{"compound": "niobium vanadium indium carbide (NbVIn2C)", "space_group": "R3m", "system": "(10-14) facet", "method": "PET-MAD (on structures that it relaxed, not DFT)", "activation energy for dissociative chemisorption of H2(g) (ML potential energies and geometries) [eV]": 0.00, "activation energy for H2* dissociation (ML potential energies and geometries) [eV]": 0.25}
{"compound": "VAs2", "space_group": "C2/m", "system": "(20-1) surface", "method": "PET-MAD (on structures that it relaxed, not DFT)", "activation energy for dissociative chemisorption of H2(g) (ML potential energies and geometries) [eV]": 0.42, "activation energy for H2* dissociation (ML potential energies and geometries) [eV]": 0.48}